Simulation summary

unsupported 6-cation-layer ZrO2 (101) slab cleaved from the tetragonal P42/nmc phase, indices referred to a 3.6 × 3.6 × 5.2 Å cell, clean surfaces, 1 Sr substituting for Zr and 1 O vacancy per 45 Å² surface cell, dopants in the top cation layer by PBEsol on r2SCAN+rVV10 geometries (remark: not checked against measurements) → solution energy (taking up rock-salt SrO and giving off monoclinic ZrO2) -1.745 eV per Sr, change on doping in the vacuum-level step (face near the dopants minus far face) -0.78 eV
substrate-free Hf0.5Zr0.5O2 film with a thickness of 6 cation layers, cut parallel to the (001) plane of the polar Pca21 crystal, polar axis c, Hf and Zr in alternate planes, 1×2 cell, with 2 × (OH⁻ added on the positive face and H⁺ added on the negative face), doped with 1 Sr for Hf and 1 O vacancy per 53 Å² cell, dopants in the middle layers by PBEsol on r2SCAN+rVV10 geometries (remark: not checked against measurements; the doped film is only metastable) → solution energy (taking up rock-salt SrO and giving off monoclinic HfO2) -0.106 eV per Sr